Simulation summary

We ran r2SCAN on HSE06 geometries on Li_C in C (Fd-3m) (charge -1, spin 1, about Cs symmetry, nucleus: C with 3 C at 1.49 Å and 1 Li at 1.81 Å, with the most spin, mean of 2 alike) (remark: in a test radical the isotropic part was over 25% off the all-electron value) and found that its ¹³C isotropic hyperfine parameter a_iso is 72.9 MHz and its b(¹³C) (where A∥ = a + 2b) is 28.1 MHz.